{"compound": "HfZr₂B₆", "space_group": "P6/mmm", "method": "HSE12", "second-order elastic constant C33 [GPa]": 483.4, "second-order elastic constant C44 [GPa]": 284.1, "ν_VRH": 0.118, "isotropic aggregate V_P [km s⁻¹]": 8.845, "isotropic aggregate V_S [km s⁻¹]": 5.820, "Debye temperature from elastic constants [K]": 879.6}